Calculated properties

When Si substituting for Ti at the metastable form of the coincidence interface of C54 TiSi2(001) with N-terminated wurtzite AlN(000-1) (substituting on the most open Ti site, one antisite atom per 0.79 nm², matched at 4:9 surface cells, rotated by 0.1°, AlN strained by 2.5% and 1.9%, with a the shortest axis and c the longest) is calculated with r2SCAN (remark: not checked against measurements; an idealized interface, with no sites tried inside the AlN; the clean interface may be only metastable), the segregation energy from a substitutional site in bulk TiSi2 (negative if bound) is -2.68 eV.
We ran r²SCAN+rVV10 on NMe3 adsorbed on bare W(110) (coverage 0.88 per nm², intact) and found that its net Bader charge on the adsorbate is 0.00 e and its work function change on adsorption is -1.10 eV.